Compound, Symmetry, System, Theory, Remark, E_f [eV]
MgZnSe2, P3m1, "neutral Zn vacancy, 36-atom cell, from the pure elements", PET-OMat-S+D3(BJ) (machine-learned potential), -, 3.36
Mo2WS6, -, "neutral sulfur monovacancy (V(S)) in a sheet, 36-atom cell, chemical potentials of the pure elements", rev-vdW-DF2, doubtful: it includes the strain energy of another functional's geometry, 2.95
La4Sb3, "I-43d, #220", "neutral antimony monovacancy (V(Sb)), La-rich environment, 28 atoms per supercell", PET-OMat-S (machine-learned potential), -, 0.84
In2Ga3P2As3, Cm, "neutral P-on-Ga antisite (next to 1 As and 3 P), 30-atom cell, from the pure elements", PET-OMat-S (machine-learned potential), -, 2.29